Computed values

With RPBE, we obtain for Cu2 Ni3 Sc1 (space group R3m, no. 160) (slab: large) (remark: −0.71 eV on another face) a RPBE adsorption energy difference E_ads(H) − E_ads(N) of -0.12 eV.